compound	case	theory	remark	result
C dangling bond with three Si neighbors and an added F atom near the 4H-SiC(0001)/Al₂O₃ interface	distance from interface 2 1.0 Å, within 4H-SiC, (0001̄) C-face in contact with Al₂O₃	HSE06	one site in one model; the site was built around H, so may be tight; a lower structure may be missing; not checked against measurements	passivation reaction energy E_r w.r.t. F₂ molecules, with the Fermi energy at the centre of the 4H-SiC band gap (negative values exothermic) -4.27 eV; passivation reaction energy (negative if exothermic) from HF, releasing 1/2 H2 (Fermi level at mid-gap of 4H-SiC) -1.36 eV
pristine W(110)	Si atom (in SiH; bonded to H, and to 4 W of the surface) of reacted SiH2Cl2 (split into SiH2 (on W) and 2 × Cl (on W)), at a coverage of 0.88/nm²	PBEsol ΔSCF on r²SCAN+rVV10 geometries	not checked against measurements; other products may be lower	ΔBE(Si 2p3/2) vs. Si bonded to 2 H and 2 Cl in SiH₂Cl₂(g) after adding Φ of the adsorbate-free surface -4.31 eV